WC run on MnBi (space group P63/mmc) finished: magnetic moment = 1.75 μB/atom [experiment: saturation moment per atom = 1.98 μB (0 K)]
PBE run on (110)-oriented CoCu2 surface (space group Fm-3m, #225), 3.9-Å-thick slab finished: magnetic moment = 0.60 μB/atom